First-principles data

A lattice C atom given an initial recoil energy in hexagonal CSi [P63mc, No. 186] (one simulation of a 22.6 eV primary knock-on atom with 4 bonds to Si on one of the crystallographically distinct 4H sites, supercell of 192 atoms at 0 K, launched away from one bonding partner roughly 3° off their axis, 68° from the direction to a bonded atom and 112° from the c axis, along a line missing the silicon atom 3.2 Å ahead by 1.6 Å) was studied in DFT (r2SCAN) (remark: not checked against measurements), where its highest potential energy of any trajectory frame, referenced to the ideal crystal equals 19.09 eV.

Within r²SCAN molecular dynamics, a lattice In atom given an initial recoil energy in As2GaIn (single 18.8 eV PKA trajectory in CuAu-ordered zinc blende, 144-atom cell, T = 0 K, struck atom bonded to 4 As, kicked about 3° off [100] and 56° from the nearest bond, line passing 1.9 Å from the As atom 4.5 Å ahead) is found to have a potential energy increase ΔU with respect to the ideal lattice after 7.02 fs of 0.61 eV, a potential energy increase ΔU with respect to the ideal lattice after 11.11 fs of 1.40 eV, a potential energy increase ΔU with respect to the ideal lattice after 15.31 fs of 2.30 eV, a potential energy increase ΔU with respect to the ideal lattice after 21.85 fs of 3.43 eV, a potential energy increase ΔU with respect to the ideal lattice after 33.38 fs of 4.20 eV and a potential energy increase ΔU with respect to the ideal lattice after 50.39 fs of 4.96 eV.

Within r²SCAN molecular dynamics, a lattice Ga atom given an initial recoil energy in cubic GaP [F-43m, No. 216] (144-atom simulation box at 0 K, individual trajectory at recoil energy 13.1 eV, 4 bonded P neighbours, impulse along [-1 1 0.2] at 43° to the direction towards one of them, Ga atom 3.8 Å forward along the recoil axis and 0.5 Å off it) is found to have a potential energy increase ΔU with respect to the ideal lattice after 59.57 fs of 8.15 eV, a potential energy increase ΔU with respect to the ideal lattice after 88.94 fs of 9.49 eV, a potential energy increase ΔU with respect to the ideal lattice after 130.65 fs of 10.23 eV, a potential energy increase ΔU with respect to the ideal lattice after 196.67 fs of 9.83 eV, a potential energy increase ΔU with respect to the ideal lattice after 290.58 fs of 9.65 eV and a potential energy increase ΔU with respect to the ideal lattice after 436.68 fs of 9.04 eV.

Within DFT (r2SCAN), a recoiling O atom in InGaZnO4 (layered, Ga/Zn-ordered structure, axes b < a < c, bonded to 3 In and 1 Zn, 182-atom cell at 0 K, kicked about 3° off [010], 43° from pointing at a bonded neighbour, on a line that passes 0.2 Å from the O atom 3.3 Å ahead, one trajectory after a recoil of 14.3 eV) (remark: not checked against measurements; may be off, as a trajectory didn't conserve energy well; may depend on the k-points and the cell's size) is found to have a highest potential energy of any trajectory frame, referenced to the ideal crystal of 11.30 eV.